First-principles data

- SiC in P63mc, N substituting for C at the Si-core basal-plane 30° Shockley partial, 4H polytype, Burgers vector 1/3⟨1-100⟩, line along ⟨11-20⟩, glide plane (0001), core structure: glide set, with its core atoms paired along the line, one defect per 12.3 Å of line: r²SCAN distance from N to its nearest atom (in the bulk, charge +1) 1.91 Å, Löwdin charge of N (in the bulk, charge +1) -0.87 e